r2SCAN meta-GGA predicts that geikielite (MgO₃Ti) has a net spin moment of 0.0 μ_B/atom. r2SCAN meta-GGA gives hexagonal AuKSn (P6₃/mmc) a net spin moment of 0.0 μ_B/atom. r²SCAN+rVV10 predicts that CoMoCl5 (P-1) has a net spin moment of 0.9 μ_B/atom. r²SCAN+U predicts that tetragonal BaCoO₄Si (I4̄) (remark: the magnetic order is undecided) has a net spin moment of 0.4 μ_B/atom. DFT (PBE) gives MnOs (P63/mmc) a net spin moment of 0.0 μ_B/atom. r2SCAN meta-GGA predicts that Pd3Bi (Pmma) has a net spin moment of 0.0 μ_B/atom. r2SCAN meta-GGA predicts that WCoSi (P4122) has a net spin moment of 0.3 μ_B/atom. r2SCAN meta-GGA gives orthorhombic Ag₂MnTe₃ (Imm2) a net spin moment of 0.6 μ_B/atom. r2SCAN meta-GGA predicts that CeUNi2Al (Cmmm) (remark: the magnetic order is undecided) has a net spin moment of 0.5 μ_B/atom. DFT (PBE) predicts that tetragonal BaPdSe₂ (I4̄2d) has a net spin moment of 0.0 μ_B/atom. r2SCAN meta-GGA predicts that FeGaAl (I4mm) has a net spin moment of 0.0 μ_B/atom. r²SCAN+U predicts that orthorhombic FeLiO₄Ti (P2₁2₁2₁) (remark: the magnetic order is undecided) has a net spin moment of 0.0 μ_B/atom. Experiment gives FeLiO4Ti (spinel, Fd-3m) a saturation moment per atom of 0.02 μB (quenched from 1000 °C). r2SCAN meta-GGA gives tetragonal Ge₂Ir₂Np (I4/mmm) (remark: the magnetic order is undecided) a net spin moment of 0.0 μ_B/atom. r2SCAN meta-GGA gives orthorhombic AgCl₄Ga (Cmcm) a net spin moment of 0.0 μ_B/atom. DFT (PBE) predicts that orthorhombic BePt₂Sc (Pnma) has a net spin moment of 0.0 μ_B/atom. r2SCAN meta-GGA gives tetragonal ILa₂Ni₂ (I4/mmm) a net spin moment of 0.0 μ_B/atom. r2SCAN meta-GGA gives orthorhombic HfLuO₆Ta (Pca2₁) a net spin moment of 0.0 μ_B/atom. r2SCAN meta-GGA gives orthorhombic Si₅Sr₂ (Amm2) a net spin moment of 0.0 μ_B/atom. r2SCAN meta-GGA gives monoclinic Fe₃MnO₁₂Y₄ (P2₁/c) a net spin moment of 0.2 μ_B/atom. HSE06 hybrid DFT gives KAgAu2Se2 (P2/c) a net spin moment of 0.0 μ_B/atom. r²SCAN+rVV10 gives orthorhombic NaRbSe₂Sn (Pnma) a net spin moment of 0.0 μ_B/atom. DFT (PBEsol) predicts that AgBiTe2 (P3m1) has a net spin moment of 0.0 μ_B/atom. r²SCAN+rVV10 predicts that trigonal AcCs₂N₃Te₂ (P3̄m1) has a net spin moment of 0.0 μ_B/atom. r²SCAN+rVV10 predicts that trigonal AgBiI₆Rb₂ (P3̄) has a net spin moment of 0.0 μ_B/atom.